crystal & symmetry & system & theory & result \\
\hline
Fe₂Co₃Ag₃ intermetallic & P4mm & - & EAM (force field) & atomic volume 13.7 Å3/atom \\
fluorite-type PtGa₂ & Fm-3m & - & LAK & N(E) within ~0.2 eV of EF 0.360 states/eV per atom; mean carrier speed at the Fermi energy 11.23 10⁵ m/s \\
vanadium tungsten platinum sulfide VW₂PtS₈ & P3m1 & external pressure of 1 GPa & DFT (PBE) & N(E) within ~0.4 eV of EF 0.353 states/eV per atom; spin polarisation near the Fermi level -8.31 %; largest on-site spin moment 0.426 Bohr magnetons \\
niobium carbide Nb₈C₅ & R-3m & - & SevenNet-l3i5 (machine-learned potential) & C44 79.74 GPa \\